When TiLaSbO6 (space group P312) is calculated with HSE06, the calculated energy gap is 4.69 eV. We ran r2SCAN on Zn3Pt2Y (space group P6/mmm) and found that its calculated energy gap is 0.00 eV.